Calculated properties

[PBEsol] BiCuBaTe3 [P2_1/m, No. 11]: volume = 32.5 Å³ per atom
[r²SCAN+rVV10] NbSrNO2 [I4cm, No. 108], uniaxially strained by +1% along [110]: volume = 13.3 Å³ per atom
[r2SCAN] Ti2ZrHfGe2Si6 [C2, No. 5]: volume = 15.6 Å³ per atom
[LDA] RuB [P-6m2, No. 187]: volume = 9.8 Å³ per atom
[MACE-MPA-0 (machine-learned potential)] CaMgCd2O4 [Cmmm]: volume = 12.7 Å³ per atom
[HSE06] CuNiSr2P2 [P-6m2, No. 187]: volume = 20.3 Å³ per atom
[MS1] Mg2SrBaSeS3 [Pmm2, No. 25]: volume = 25.5 Å³ per atom
[PBEsol] NbAu3Se2Te2 [Cmm2, No. 35]: volume = 28.2 Å³ per atom
[MACE-MPA-0 (machine-learned potential)] Sc2CSb [P63/mmc]: volume = 18.3 Å³ per atom
[r²SCAN+rVV10] SnIrSc [F-43m, No. 216]: volume = 21.0 Å³ per atom
[PBEsol] Ni4Mn3Co [P4/mmm, No. 123] (remark: not the ground state): volume = 10.5 Å³ per atom
[HSE06] CdPd2Pt [P4/mmm, No. 123]: volume = 15.9 Å³ per atom